At the LDA level, the rhombohedral KP3Zn4(11-20) surface (R-3m) (10.0 Å film) shows a CBM depth below vacuum of 3.7 eV.

According to r²SCAN, the (100) surface of Tl5Br4I (C2/m) (6.8 Å film) has a CBM depth below vacuum of 3.0 eV.

According to HSE06, the trigonal ordered Hg0.25Zn0.75Se(11-20) surface (P3m1) (6.1 Å film) has a CBM depth below vacuum of 3.7 eV.

At the HLE16 level, the (100) surface of CuNb2O6 (P-1) (10.9 Å film) (remark: not the ground state) shows a CBM depth below vacuum of 8.0 eV.